{"formula": "orthorhombic AuIn8Sb", "sg": "C222", "case": "on the lattice of AuSn8Sb", "xc": "r2SCAN", "DOS near E_F (about ±0.2 eV) [states/eV per atom]": 0.413}
{"formula": "MoReTe4", "case": "ultrathin sheet", "xc": "PW91", "DOS near E_F (about ±0.2 eV) [states/eV per atom]": 0.373}
{"formula": "W2Re", "sg": "Fmmm", "case": "+2% biaxial strain in the (001) plane, other dimensions held", "xc": "PBEsol", "DOS near E_F (about ±0.2 eV) [states/eV per atom]": 0.798, "mean Fermi velocity ⟨v_F⟩ [10⁵ m/s]": 6.342, "strain energy [meV/atom]": 28.26, "average in-plane normal stress (+ tensile, − compressive) [GPa]": 14.10}
{"formula": "orthorhombic TaNbW2Mo2", "sg": "Amm2", "case": "-2% uniaxial strain along [010]", "xc": "PBE", "DOS near E_F (about ±0.2 eV) [states/eV per atom]": 0.475}